Simulation summary

the gas-phase dissociation GaH3(NHMe2) → GaH2(NHMe2) + H by PBE0-D3(BJ)//ωB97X-D3(BJ) (remark: not checked against measurements) => bond dissociation energy at 0 K 3.42 eV